At the ωB97M-V/SMD//B3LYP-D4 level, the reaction of the F⁻ anion with the silicon nitride model compound Si(NH₂)F₂-NHSiH₃ to break the Si–N bond under aqueous conditions (with 3 extra explicit water molecules and 1 M etchant, via an associative route) (remark: this method missed its lab check) shows an electronic energy of the sixth intermediate relative to the separated reactants (adduct) of -82.2 kJ/mol, an electronic energy of the seventh transition state relative to the separated reactants (Si-N breaks) of -62.3 kJ/mol and an E_elec(PC) rel. to isolated reactants of -133.8 kJ mol⁻¹.